DFT results

Calculations on FeBiCsCl$_{6}$ (C2) with r2SCAN+U+rVV10 yield a m* of holes at 2° from the a-axis of 3.5 mₑ, a hole effective mass along the b axis of 16 mₑ and a hole effective mass at 2° from the normal to the ab plane of 25 mₑ.
Calculations on Ba$_{4}$Sb$_{2}$SiS$_{11}$ (Cmc2$_{1}$) with r2SCAN+rVV10 yield an a-axis hole mass m$_{h}$,a of 1.2 mₑ, a m*$_{h}$,∥c of 1.7 mₑ and a hole effective mass along the b axis of 6.1 mₑ.
Calculations on NaYS$_{2}$ (sodium yttrium sulfide) (R$\bar{3}$m) with DFT-r2SCAN yield a basal-plane hole effective mass of 0.92 mₑ and a m*$_{h}$,∥c of 2.1 mₑ.
Calculations on FeS$_{2}$O$_{8}$ (R3) with r2SCAN+U yield a basal-plane hole effective mass of 15 mₑ and a m*$_{h}$,∥c of 31 mₑ.